{"formula": "rhombohedral AlPt₂Ba", "sg": "R-3m, no. 166", "xc": "r2SCAN meta-GGA", "field gradient Vzz (Pt) [×10²¹ V/m²]": 16.4, "field gradient's asymmetry (Pt)": 0.00}
{"formula": "tetragonal ZnAu₂Y₃", "sg": "P4/mmm, no. 123", "xc": "r2SCAN meta-GGA", "field gradient Vzz (Au) [×10²¹ V/m²]": -3.62, "field gradient's asymmetry (Au)": 0.00, "quadrupole coupling size (Au) [MHz]": 47.9, "highest NQR line (Au) [MHz]": 24.0}
{"formula": "tetragonal AlGaHgSe₄", "sg": "I-4, no. 82", "xc": "r²SCAN+rVV10", "field gradient Vzz (Hg) [×10²¹ V/m²]": 4.27, "field gradient's asymmetry (Hg)": 0.00, "quadrupole coupling size (Hg) [MHz]": 39.9, "highest NQR line (Hg) [MHz]": 20.0}
{"formula": "Pt3InB", "sg": "R-3m", "xc": "r2SCAN meta-GGA", "field gradient Vzz (Pt) [×10²¹ V/m²]": -23.9, "field gradient's asymmetry (Pt)": 0.66}